Calculated properties

With G0W0@ωB97X-D3(BJ)//ωB97X-D3(BJ), we obtain for gaseous AlCl3(SMe2) (name: trichloro(dimethyl sulfide)aluminium) (remark: not checked against measurements) an IE of occupied level 14, numbered from the top with degenerate levels merged of 21.2 eV, an IE of occupied level 15, numbered from the top with degenerate levels merged of 24.2 eV, an IE of occupied level 16, numbered from the top with degenerate levels merged of 24.5 eV and an IE of occupied level 17, numbered from the top with degenerate levels merged of 26.6 eV.
With r²SCAN+rVV10, we obtain for a surface N atom (bonded to 2 H and Hf, and to O of the adsorbate; donating an H bond to O; 0.8 Å above the adsorbate-free surface's top heavy atom) beside intact adsorbed O3 on aminated m-HfO₂(001) with 3.8 bridging NH₂/nm² and 3.8 bridging OH/nm² (surface concentration Γ = 0.95 nm⁻²) (remark: the surface is metastable, as it has a lower form; at best metastable, as a reacted form is lower; a bond of the surface opens) a N–H bond length of 1.02 angstrom, a N–Hf bond length of 2.44 angstrom, a length of the N-O bond to the adsorbed species of 1.44 angstrom and a donated H-bond length (H···O) of 2.12 angstrom.
With r²SCAN+rVV10, we obtain for a wurtzite-type Al₀.₆₇Sc₀.₃₃N(0001) capacitor with Si-terminated NiSi₂(111) electrodes at zero bias (8 cation planes thick, ordered alloy with zigzag chains of the rarer cation, fluorite-type NiSi2 strained to fit the film, abrupt single-domain model, polarized from bottom to top, with one N vacancy in the outermost layer at the top interface, one per 83 Å², neutral cell, planes counted from the interface that the polarization points away from) (remark: not checked against measurements) a mean cation Bader charge q_Bader in cation plane 7 of 2.22 e and a mean cation Bader charge q_Bader in cation plane 8 of 2.08 e.
Calculations on the reaction N-H* + Ti(NMe2)4 → N-Ti(NMe2)3* + HNMe2 (first ligand exchange) on AlN(10-10), with one NH2 on each top Al and one H on each top N (0.93 nm² cell) with HSE06-D3(BJ)//r²SCAN+rVV10 yield a calculated thin-slab Eg including surface states prior to reaction of 4.89 eV, a highest occupied orbital energy E_HOMO of the unreacted slab (vacuum level at zero) of -5.95 eV and an energy of the slab's lowest unoccupied state relative to the vacuum level before reaction of -1.06 eV.
With rev-vdW-DF2, we obtain for an ordered monolayer of the carboxylic acid C13H10O2 (R-COOH → RCOO* + H*, R = biphenyl-4-yl, H* on a surface anion) on bare GaN(10-10) (2.43 molecules per nm², 2 per cell) (remark: this kind of calculation missed its lab check; such tilts were far too large) an average angle between the molecular tails and the surface normal of 61 °.
Calculations on a surface Zr atom (bonded to 6 O, and to Br of the adsorbate; 0.8 Å below the adsorbate-free surface's top heavy atom) beside reacted Br2 (split into Br (on Zr) and Br (on O and Zr)) on bare monoclinic ZrO2(-111) (coverage 0.75 per nm²) with r²SCAN ΔSCF on r²SCAN+rVV10 geometries (remark: its lab check passed, but had no case like this; its calibration, in a metal, may not carry over; other products may be lower; less sure for a transition metal in a compound) yield a Zr 3d5/2 core-level binding energy (CLBE, from the surface's pre-adsorption vacuum level, aligned to one measured peak) of 186.63 eV.
With r²SCAN+rVV10 on rescaled r²SCAN geometries, we obtain for Br migration by the interstitial mechanism in Ta2N (space group P-31m) (remark: not checked against measurements; the lowest interstitial has a host atom off its site, which may take a high barrier to reach; in the undisturbed crystal it would dissolve less, bind to vacancies more strongly and perhaps move faster; the small cell strains the interstitial, raising its energy; the small cell strains the saddle, raising its energy; reaching this path from the most stable site may cost more) a migration energy for three-dimensional diffusion excluding zero-point energy of 2.34 eV and an activation energy for three-dimensional migration including r2SCAN zero-point energy of 2.33 eV.
Calculations on wz-AlN:Zn,Hf with 16.7% Zn and 16.7% Hf as percentages of all cation sites (film orientation (0001), -3% biaxial strain, single quasi-random Al₃₂Zn₈Hf₈N₄₈ supercell, lowest unconstrained path located for switching 48 formula units) with PBEsol (remark: not checked against measurements) yield a ferroelectric switching barrier of 68.6 meV per formula unit.
Calculations on the reaction MoO₂Br₂* + Al* → MoO₂Br* + AlBr* on Mo(321) precovered with 5.4 Al per nm² (1.11 nm² surface supercell) with rev-vdW-DF2 yield a breaking Mo-Br bond distance at the TS of 3.47 angstrom, a length of the forming Br-Al bond in the transition state of 2.84 angstrom, a modulus of the imaginary harmonic frequency of the transition structure on a rigid slab of 74 cm^-1, a net atomic Bader charges summed over the adsorbate in the transition state of -2.91 e and a zero-point energy correction to the forward activation energy of -0.01 eV.
Calculations on an O atom (bonded to 3 Hf at 2.02 to 2.08 Å; 2.7 Å from the defect's centre; 3.5 Å into the amorphous HfO2 from the interface) at an O vacancy (charge +2; 5.3 Å into the amorphous HfO2 from the interface) in a stack of HfO2 on Si(001) with PBEsol ΔSCF on HSE06 geometries (remark: atoms' shifts narrowly missed their lab check; one small model of the interface; includes a wider rearrangement of the stack; atoms move off their sites; the defect has rebonded away from its first site; not converged with the cell's size) yield a ΔBE(O 1s) vs. the interior mean of defect-free amorphous HfO₂ of 0.42 eV and an oxygen 1s chemical shift excluding final-state screening, referred to the average photoemission line inside the amorphous HfO₂ film without the defect of 0.38 eV.
With optB88-vdW on rev-vdW-DF2 geometries, we obtain for an ordered monolayer of the silanetriol C12H12O3Si (O-H* + R-Si(OH)3 → O-Si(OH)2R* + H2O, R = biphenyl-4-yl) on 4H-SiC(0001), with one OH on each top Si atom (molecules packed at 3.49 per nm², 2 to a cell) (remark: not checked against measurements; on the hexagonally stacked one of this polytype's two terraces; the silanes aren't cross-linked) a ΔE_rxn per molecule (vs uncoated surface + gas, negative if favourable) of -1.31 eV.
Calculations on O vacancy with added Cl near the amorphous ZrO₂/amorphous Al₂O₃ interface (0.1 Å from interface 1 on the amorphous Al₂O₃ side) with TASK (remark: one site in one model; shallow levels aren't counted) yield an energetically favored charge state with the Fermi level at the top of the valence band of amorphous ZrO₂ of 1 e and a defect charge state with the Fermi level at the conduction band edge of amorphous ZrO₂ of 0.00 e.
Calculations on the AbC AbC-stacked PtSSe/PtS₂ heterobilayer with PtSSe on top, ordered Se-Pt-S from the bottom (sites labeled bottom to top, uppercase for anions and lowercase for cations, strained to the same lattice parameter) with rev-vdW-DF2 (remark: not checked against measurements) yield a potential step (top vacuum minus bottom vacuum) of -460.3 mV, an interlayer shear mode frequency in the rigid-layer approximation of 25.4 cm^-1 and a rigid-layer compressional mode frequency of 24.9 cm^-1.
Calculations on the Si_{Hf}–N_{O} complex in hafnium zirconate (space group Pc) (polar orthorhombic phase, Hf and Zr in alternate (001) planes, charge 0, spin 1/2, on the O site with 2 Hf and 1 Zr at a mean 2.11 Å, about C1 symmetry, nucleus: N with 1 Si at 1.83 Å, 1 Hf at 2.25 Å and 1 Zr at 2.32 Å, part of the defect and with the most spin) with HSE06 (remark: this charge is never the stable one) yield an isotropic ¹⁴N hfcc of 25.8 MHz, a nitrogen-14 anisotropic hyperfine parameter (A∥ − a)/2 of 38.6 MHz, a ¹⁴N nuclear quadrupole coupling constant of 4.91 MHz, a ηQ of 0.41, a site spin magnetisation (Voronoi-cell integration) of 0.849 electrons and a Ns↑ − Ns↓ in the atom's PAW sphere of 0.020 electrons.
With r²SCAN ΔSCF, we obtain for an Au_{Ga} center in monoclinic gallia (charge -2, on the Ga site with 6 O at 1.94 to 2.07 Å, atom: O with 2 Ga at 1.86 to 1.88 Å and 1 Au at 2.04 Å, 2.0 Å from the defect) (remark: such values missed their lab check) an O 1s core-level shift relative to the same site in the perfect crystal of -0.96 eV, an O 1s XPS chemical shift vs. the mean of all oxygen sites in the defect-free crystal of -1.19 eV, an initial-state O 1s binding-energy shift with respect to the corresponding site in the pristine crystal of -0.63 eV and a final-state term of the O 1s CLS (referenced to the equivalent site in the defect-free bulk) of -0.33 eV.
Calculations on the band of the C-H stretch of CH3 bonded to N (the highest in wavenumber of 3 such; 3 modes per cell) at the reacting site after the step O-H* + Hf(NMe2)4 → O-Hf(NMe2)3* + HNMe2 on hydroxylated MgO(111), with 13.1 bridging OH per nm² (0.9 nm² cell) with rev-vdW-DF2 (remark: not checked against measurements; the product may have lower forms) yield an IR intensity per cell with the field normal to the surface of 9.0 km/mol.
With PBEsol on HSE06 geometries, we obtain for interstitial H (charge +1; 5.7 Å into the amorphous HfO2 from the interface; nearest its centre are H at 0.0 Å, O at 1.0 Å and O at 1.8 Å) in a stack of amorphous HfO2 on amorphous InGa3Zn2O8 (remark: atoms' shifts narrowly missed their lab check; one small model of the interface; includes a wider rearrangement of the stack) a change in initial-state O 1s binding energy caused by the defect at one atom 1.0 Å from its centre of 0.78 eV, a change in initial-state O 1s binding energy caused by the defect at one atom 1.8 Å from its centre of 0.30 eV, a change in initial-state O 1s binding energy caused by the defect at one atom 2.4 Å from its centre of 0.01 eV, a change in initial-state Hf 4f binding energy caused by the defect at one atom 2.4 Å from its centre of 0.05 eV, a change in initial-state O 1s binding energy caused by the defect at one atom 2.5 Å from its centre of 0.20 eV and a change in initial-state Hf 4f binding energy caused by the defect at one atom 2.6 Å from its centre of 0.27 eV.
Calculations on CeO2 (space group Fm-3m) (fluorite-type structure, in tension along [100], other stresses relaxed) with r²SCAN (remark: run without spin, though a magnetic state lies lower at the highest stress; past the first instability in r2SCAN) yield an elastic strain energy per atom under a tensile strain of 22.5% of 550.2 meV/atom, an elastic strain energy per atom under a tensile strain of 25% of 665.0 meV/atom, an elastic strain energy per atom under a tensile strain of 27.5% of 787.4 meV/atom, an elastic strain energy per atom under a tensile strain of 30% of 916.5 meV/atom, an elastic strain energy per atom under a tensile strain of 32.5% of 1051.5 meV/atom and an elastic strain energy per atom under a tensile strain of 35% of 1191.5 meV/atom.
With HSE06, we obtain for an O vacancy with added H near the interface of amorphous Al2O3 on β-Ga2O3(-201) (3.1 Å into the amorphous Al2O3 from interface 1) (remark: one site in one model; one charge is only metastable; the passivant doesn't stay bonded at the defect; includes a wider rearrangement of the stack; its depth differs with its charge; this method missed its lab check) an ε(+3/+2) above the β-Ga₂O₃ valence band maximum of 5.02 eV.
With r²SCAN+rVV10, we obtain for the reaction Si-C + HCl → Si-Cl + H-C of one molecule with one Si-C bond in amorphous SiOCN (hydrogen content 11 at.%, cell composition Si₄₀O₄₀N₁₈C₁₀H₁₄) (single typical site, bond length 2.02 Å, target Si coordination: 2 O and 2 C, leaving C coordination: 4 Si, angles to the bond at C: 100°, 110°, 122°) (remark: the glass is a bond-switching model; other bonds change too; the highest of 2 saddles) a zero-point vibrational energy (ZPVE) correction to the saddle-point energy relative to the free molecule and the gas-free glass of 0.11 eV.
Calculations on an O atom (bonded to 2 In and 2 Ga; 2.79 Å from the defect) at interstitial H (charge -1; as H on metal; nearest metals In at 1.8 Å, In at 1.9 Å, Ga at 2.6 Å, Ga at 3.0 Å and Ga at 3.1 Å) in amorphous In-Ga oxide (In:Ga = 1:2) with LAK on r²SCAN geometries (remark: such values missed their lab check; a learned potential made the glass; usually not the lowest form at this charge; includes a lasting rearrangement of the glass) yield an oxygen-17 quadrupolar coupling C_Q of -2.85 MHz.
Calculations on an O atom (neighbours Ga at 1.83 Å (which has 4 O), Zn at 1.88 Å (4 O), Zn at 1.92 Å (4 O); 3.75 Å from the defect) at an O vacancy (charge +2; the missing O was bonded to 1 Ga and 2 Zn; nearest metals Zn at 2.4 Å, Ga at 2.4 Å, Zn at 3.0 Å, Zn at 3.2 Å and Zn at 3.5 Å) in amorphous ternary oxide containing gallium and zinc in a mole ratio of 1 to 2 with LAK on r²SCAN geometries (remark: such values missed their lab check; a learned potential made the glass) yield an oxygen-17 quadrupolar coupling C_Q of 4.47 MHz and an asymmetry parameter η of the electric field gradient tensor of 0.63.
With r²SCAN+rVV10, we obtain for a Se vacancy plus one O atom near the interface of amorphous Al₂O₃ on monolayer WSe₂ (1.6 Å inside the WSe₂ monolayer, measured from interface 1) (remark: one site in one model; includes a wider rearrangement of the stack; an unsure charge correction; the same calculation in HSE06 missed its lab check) a (0/-2) charge transition level above the VBM of monolayer WSe₂ of 1.35 eV.
With r²SCAN molecular dynamics, we obtain for a recoil event initiated on the nitrogen sublattice of cubic boron nitride (space group F4̄3m) (struck atom coordinated to 4 B, 184 atoms per cell, 0 K, momentum transfer along [-0.08 -1 -0.75], 33° off the direction to a bonded atom, N lying 2.5 Å downrange at a lateral offset of 0.4 Å) a max. PKA displacement (E_PKA = 11.9 eV) of 0.83 angstrom, a max. PKA displacement (E_PKA = 17.2 eV) of 1.06 angstrom, a max. PKA displacement (E_PKA = 20.6 eV) of 1.23 angstrom, a max. PKA displacement (E_PKA = 24.8 eV) of 2.13 angstrom, a max. PKA displacement (E_PKA = 29.7 eV) of 2.48 angstrom and a max. PKA displacement (E_PKA = 32.6 eV) of 2.68 angstrom.